First-principles data

DFT (r2SCAN) run on MgGa2SiAs4 in I-42m (remark: doubtful) finished: static dielectric constant = 12.5
DFT (PBEsol) run on CsAuCdSe2 in Cmme finished: static dielectric constant = 11.4
DFT (PBEsol) run on Li2AgPSe3S in Cm finished: static dielectric constant = 9.2
DFT (r2SCAN) run on Cs2KAc3Te6 in C2/m finished: static dielectric constant = 11.3
DFT (r2SCAN) run on Ba4Nb2O9 in P63/m finished: static dielectric constant = 18.0
DFT (PBEsol) run on Ca3Ga2As4 in C2/c (remark: doubtful) finished: static dielectric constant = 22.5
DFT (r2SCAN) run on La5NaS8 in I-4 finished: static dielectric constant = 20.5
DFT (PBEsol) run on RbMg2BO3Br2 in R32 finished: static dielectric constant = 4.4
DFT (PBEsol) run on MgCN2 in I-42d finished: static dielectric constant = 5.8
DFT (PBEsol) run on AlNbO4 in P2/c finished: static dielectric constant = 22.6 [expt.: AlNbO4 (C2/m): static permittivity = 12 (ceramic, microwave frequency)]
DFT (PBEsol) run on RbLuTe2 in R-3m finished: static dielectric constant = 13.2
DFT (PBEsol) run on TeO3 in R-3c, +2% uniaxial strain along [0001] (remark: doubtful) finished: static dielectric constant = 15.0
DFT (r2SCAN) run on K2PtS2 in Immm, +1% biaxial strain in the (010) plane finished: static dielectric constant = 8.7
DFT (r2SCAN) run on Sr2ScNbO6 in C2/m, +1.2% shear strain between [001] and [010] finished: static dielectric constant = 40.4
DFT (PBEsol) run on CaZnSSe in Pmm2 finished: static dielectric constant = 8.6
DFT (PBEsol) run on Ca2CdTe3 in P-3m1, on the lattice of Ca2MgTe3 finished: static dielectric constant = 17.9
DFT (PBEsol) run on LiTiRhPb in F-43m, +1% uniaxial strain along [001], other dimensions held finished: static dielectric constant = 36.7
DFT (LDA) run on Na3TeF in Pm-3m, at 6 GPa finished: static dielectric constant = 7.6
DFT (PBEsol) run on Rb2TiCl6 in R-3, on the lattice of Rb2ZrCl6 finished: static dielectric constant = 9.9
DFT (r2SCAN) run on chalcopyrite CuBS2, +0.5% uniaxial strain along [110] finished: static dielectric constant = 9.1
r2SCAN+D3(BJ)-ATM run on LN-type ZnTiO3 finished: static dielectric constant = 33.3 [expt.: ZnTiO3 (R-3): static permittivity = 19 (ceramic, at 10 GHz)]
DFT (PBEsol) run on CuAgB2S2Se2 in C2, +0.8% biaxial strain in the (010) plane finished: static dielectric constant = 10.8
DFT (r2SCAN) run on wurtzite GaP in P63mc, at 1 GPa finished: static dielectric constant = 11.0 [expt.: GaP (cubic, F-43m) at ambient pressure: static permittivity = 11.1]
DFT (PBEsol) run on Na2Hf2O5 in C2/m finished: static dielectric constant = 9.7
DFT (r2SCAN) run on CdMg3ZnS2Te3 in Cm finished: static dielectric constant = 8.7
DFT (r2SCAN) run on Lu2YBiO6 in R3, on the lattice of Lu2BiSbO6 finished: static dielectric constant = 26.4
DFT (PBEsol) run on InAlPAs in Cc (remark: doubtful) finished: static dielectric constant = 13.1
DFT (r2SCAN) run on SrAsPN4 in Cc finished: static dielectric constant = 10.6
DFT (PBEsol) run on CsMgSbBr6 in P312 finished: static dielectric constant = 8.8
DFT (PBEsol) run on Mg2Zn4S5Te in P3 finished: static dielectric constant = 9.0
DFT (r2SCAN) run on Ba3SeTe2 in Immm finished: static dielectric constant = 12.5
DFT (r2SCAN) run on K4H2ClBr in P2/m, at 4 GPa finished: static dielectric constant = 4.8